Computed values

one-shot HSE06 on r2SCAN+rVV10 orbitals and geometries predicts that a freestanding ZrO2 membrane with (001) faces and 6 cation layers, derived from the monoclinic P21/c polymorph (with 4 H2O taken up on each face per 27 Å² cell) (remark: not checked against measurements; some molecules are loosely bound and turn easily; sensitive to the arrangement of H; the k-mesh can miss a band edge) has an electron affinity (from the bulk band edge, mean of both faces) of 2.25 eV.
one-shot HSE06 on r2SCAN+rVV10 orbitals and geometries predicts that a free-standing (001) film of 6 cation layers cut from monoclinic (P21/c) Hf0.5Zr0.5O2 (Hf and Zr in alternate planes, at -1.5% biaxial strain, bare) (remark: not checked against measurements; the k-mesh can miss a band edge) has an electron affinity (from the bulk band edge, face with the higher vacuum level) of 3.09 eV and an electron affinity (from the bulk band edge, face with the lower vacuum level) of 2.97 eV.
one-shot HSE06 on r2SCAN+rVV10 orbitals and geometries gives an unsupported (011) nanosheet comprising 8 cationic layers of orthorhombic Pca21-HfO2 (polar axis c, with 2 × (F⁻ added on the positive face and O replaced by F on the negative face) per 37 Å² cell) (remark: not checked against measurements; it may have no barrier to the lower form; only metastable; the k-mesh can miss a band edge) an electron affinity (from the bulk band edge, polarization's positive face) of 0.78 eV and an electron affinity (from the bulk band edge, polarization's negative face) of 0.42 eV.
one-shot HSE06 on r2SCAN+rVV10 orbitals and geometries predicts that a free-standing (100) film of 8 cation layers cut from anatase (I41/amd) TiO2 (2×1 cell, with 4 × (O replaced by 2 F) on each face per 72 Å² cell) (remark: not checked against measurements; one-shot gaps come out too wide in this compound; the k-mesh can miss a band edge) has an electron affinity (from the bulk band edge, mean of both faces) of 6.34 eV.